Computed values

## Pd2CuAl3 [P-3m1]
PET-OMat-S (machine-learned potential) results
lowest optical phonon at the zone centre (negative if imaginary): 83.35 cm⁻¹

## VMo₂CrN₄ [No. 156]
PBEsol results
lowest optical phonon at the zone centre (negative if imaginary): 147.5 cm⁻¹